monoclinic S4SeTe2Y4 (space group C2/m, No. 12) (600 K) was studied in r²SCAN+rVV10, where its third- to second-order force ratio F3/F2 in percent at classical thermal displacements equals 25, its % of heat-carrying phonon scattering from 4ph processes equals 20 and its tunnelling contribution as a percentage of thermal conductivity equals 14. monoclinic Al10O19Si2 (space group Pm, No. 6) was studied in r²SCAN, where its wavenumber ν̃ of the most intense IR line equals 841 cm-1, its band strength A of the most intense IR absorption equals 1616 km/mol, its total IR intensity equals 22366 km/mol and its ωLO,max equals 1260 cm-1.